{"compound": "cubic AlB3P4", "space_group": "P-43m, no. 215", "method": "r²SCAN", "formation energy referenced to the F-43m phases of BP and AlP [meV per atom]": 272.2}
{"compound": "tetragonal AlBP2", "space_group": "P-4m2, no. 115", "method": "PBE+D3(BJ)", "remark": "doubtful: it includes the strain energy of another functional's geometry", "formation energy referenced to the F-43m phases of BP and AlP [meV per atom]": 265.6}